Computed values

| compound | case | theory | remark | result |
|---|---|---|---|---|
| single O-for-Ti substitution 4.6 Å deep in the Si/Ti-terminated C54-TiSi2(131) slab | axes a < b < c, O relaxes off the site | rev-vdW-DF2 | - | height of O above the clean surface's top atoms -4.41 Å; displacement of O from the lattice site 1.45 Å; distance from O to the nearest Si 1.76 Å; distance from O to the nearest Ti 2.08 Å; Bader charge of O -1.58 e; largest displacement of a host atom 0.36 Å |
| amorphous 1:1:2 indium-gallium-zinc oxide | O atom (bonded to 2 Ga and 1 Zn; 2.57 Å from the defect) at an O vacancy holding one H (charge -1; as H on metal; the missing O was bonded to 1 Ga and 2 Zn; nearest metals Ga at 1.8 Å, Zn at 2.0 Å, Zn at 2.6 Å, Zn at 3.2 Å and Zn at 3.7 Å) | LAK on r2SCAN geometries | such values missed their lab check; a learned potential made the glass; it may ionize in a larger cell; metals trap two of the electrons, and in HSE06 such forms are almost never as stable as charge +1; includes a lasting rearrangement of the glass | quadrupole coupling C_Q of ¹⁷O 5.03 MHz |